DFT results

formula & space group & case & theory & remark & result \\
\hline
Ru(0001) (clean surface) & - & C atom (in CH3Al; bonded to 3 H and Al) of reacted AlHMe2 (split into CH4Al (on Ru) and CH3 (on Ru)), adsorption density 0.99 nm⁻² & r²SCAN+rVV10 & other products may be lower & bond distance R(C–H) 1.09 Å; bond distance R(C–Al) 1.95 Å; height along the surface normal, measured from the adsorbate-free slab's topmost heavy atom 3.9 Å \\
a-In2O3 & - & In atom (bonded to 6 O; 2.66 Å from the defect) at an O vacancy (charge +2; the missing O was bonded to 4 In; nearest metals In at 2.0 Å, In at 2.4 Å, In at 2.5 Å, In at 2.7 Å and In at 3.2 Å) & HSE06 on r²SCAN geometries & such values missed their lab check, which had only other elements; a learned potential made the glass; includes a lasting rearrangement of the glass; the sign means little, as η is near 1 & ¹¹⁵In C_Q 162 MHz \\
a-SiC:H (42 at.% H, Si40C44H60) & - & reaction Si-CH3 + HCl → Si-Cl + CH4 of one molecule with one Si-CH3 bond, at one 1.87 Å bond picked for a low transition state, with the attacked Si bonded to 1 H and 3 C, and the leaving C to 3 H and 1 Si at angles of 107°, 112° and 114° to the bond & r²SCAN+rVV10 & the glass is a bond-switching model & change in zero-point energy on forming the prereaction complex from the gas-phase molecule and the empty glass 0.05 eV; zero-point energy correction to the transition-state energy relative to the free gas and the empty glass 0.08 eV; vibrational zero-point term in the reaction energy (starting from the free molecule and the gas-free glass, ending with the by-product as free gas) 0.08 eV \\
amorphous 1:3:2 indium-gallium-zinc oxide & - & O atom (bonded to 3 In; to 2 In and 1 Zn without the defect; 2.00 Å from the defect) at an O vacancy (charge +2; the missing O was bonded to 2 In and 2 Zn; nearest metals In at 2.0 Å, In at 2.2 Å, Zn at 2.7 Å, Zn at 3.2 Å and Zn at 3.7 Å) & r2SCAN & such values missed their lab check; a learned potential made the glass & ¹⁷O quadrupole coupling constant (C_Q) 7.32 MHz; asymmetry parameter η of the electric field gradient tensor 0.40 \\
polar Pca2₁ orthorhombic HfO2 & - & (001)-oriented film, -3% biaxial strain & r2SCAN & not checked against measurements & a 5.089 Å; b 4.879 Å; unit-cell parameter c 5.161 Å \\
TiN(111) ending in a complete oxygen layer at the would-be nitrogen sites, with every third O atom bonded to H & - & trimethylaluminium adsorbed, lateral cell area: 0.93 nm² & r²SCAN+rVV10 & - & minimum interatomic distance between Al of the adsorbed molecule and O of the substrate surface 1.91 Å; net Bader charge on the adsorbed molecule 0.10 e \\
Hg substituting for Al at the Σ7 (321)[-111] symmetric tilt grain boundary in fcc Al & - & one Hg atom per 0.30 nm² of boundary, pulled along its normal at 0 K with the lateral lattice held, 52-site bicrystal 4.9 Å across at its narrowest with boundaries 14 Å apart & PBEsol & not checked against measurements; a rearranged structure's, as its atoms slid first; usually a few % past an instability & highest normal stress reached in ideal tensile deformation 8.7 GPa \\
reaction Nb(CH3O)5(g) + Si2H6(g) → NbSi2(s) + 5 CO(g) + 21/2 H2(g) & - & - & rev-vdW-DF2 & this method missed its lab check, putting depositions too far uphill & ΔEel for the reaction 9.09 eV; Gibbs free energy change at 200 °C for gaseous reactants and products each at 1 bar -0.91 eV; Gibbs free energy change at 300 °C for gaseous reactants and products each at 1 bar -2.58 eV; Gibbs free energy change at 400 °C for gaseous reactants and products each at 1 bar -4.27 eV \\
adsorbate-free CoSi2(111) cut to expose an intact Si-Co-Si sandwich layer & - & reacted ZrCl4 (split into Cl3Zr (on Co and Si) and Cl (on Co and Si)), adsorption density 0.91 nm⁻² & r²SCAN on r²SCAN+rVV10 geometries & other products may be lower & Φ (with adsorbate) 5.34 eV \\
an isolated pair of neutral Sc and Pb atoms & - & lowest electronic state found, relative to the separate atoms & scalar-relativistic LDA & not checked against measurements & energy relative to the separated atoms at R = 0.7 Å 755.0 eV; energy relative to the separated atoms at R = 0.8 Å 456.1 eV; energy relative to the separated atoms at R = 0.9 Å 287.6 eV \\
formation of MoO2(NH)* and H* from MoO2(NH2)* on the Mo/N-terminated β-Mo2N(001) slab & - & - & harmonic transition-state theory on r²SCAN+rVV10//rev-vdW-DF2 & the same calculation in rev-vdW-DF2 missed its lab check on barriers & log10 of the forward rate coefficient in s⁻¹ at 200 °C 0.9; log10 of the forward rate coefficient in s⁻¹ at 300 °C 3.1; log10 of the forward rate coefficient in s⁻¹ at 400 °C 4.7; log10 of the reverse rate constant in s⁻¹ at 300 °C, per site at unit coverages 2.3 \\
platinum (Pt) & Fm-3m & N_i migration, at the top of the highest barrier on the 3D diffusion pathway, 4 Pt neighboring N & r2SCAN & run without spin, though r2SCAN would give the crystal moments & net Bader charge of nitrogen -0.67 e; nitrogen atomic volume V from Bader partitioning 7.1 Å^3 \\